First-principles data

| crystal | space group | method | E_f [eV/atom] |
|---|---|---|---|
| ordered ZrTe0.5Se0.5 | Imma, orthorhombic | SevenNet-l3i5 (machine-learned potential) | -1.04 |